Calculations on Al2NP in R3m with DFT (r2SCAN) (remark: doubtful: it includes the strain energy of another functional's geometry) yield a formation energy per atom of -0.83 eV/atom.